First-principles data

Crystal; Symmetry; Case; Functional; Remark; Result
ScPdCuSn; F-43m; (110) surface, 4.5 Å film; BLYP; doubtful: it includes the strain energy of another functional's geometry; specific surface energy 0.84 J/m²
LaLuNi2Sn; Cmmm; -; HSE06; -; calculated bandgap energy 0.00 eV